We ran DFT-r2SCAN on a neutral Sc vacancy defect (next to 12 Cu, 1 Pd and 3 Sc) in Sc3PdCu8 (space group P3m1) (36-atom cell, μi = μi(pure element)) and found that its formation energy is 2.42 eV.
When a slab cut parallel to the (110) plane of TiMnRhGe (about 13 Å thick, with tin in place of the outermost germanium) is calculated with DFT-PBEsol, the work function is 4.35 eV.
When Ru4AuAl5 (space group P4/mmm) is calculated with rev-vdW-DF2, the density of states within about 0.2 eV of the Fermi level is 0.530 states/eV per atom.
When a (110) slab of cesium lead triiodide (CsPbI3) (space group Cmcm) (film thickness 9.0 Å) is calculated with DFT-PBEsol, the surface energy is 0.15 J/m².